Computed values

Formula & System & Functional & Remark & Minimum H–Pb interatomic distance in charge state -3 [Å] \\
\hline
orthorhombic lead zirconate & H interstitial & r2SCAN & this charge state isn't settled & 2.04 \\